DFT results

Crystal, Space group, Case, Theory, Result
orthorhombic C4Ta2TiV, Pmm2, -, PBEsol, average DOS within approximately ±0.2 eV of the Fermi level 0.864 states/eV per atom; G_H 83.60 GPa; Hill-averaged Young's modulus 227.8 GPa; VRH Poisson's ratio 0.362; longitudinal acoustic velocity (polycrystalline average) 6.229 km s⁻¹; v_t (polycrystal) 2.895 km s⁻¹
Li2TlPO4, I-42m, -1.5% uniaxial strain along [100], DSH, calculated band gap 5.7 eV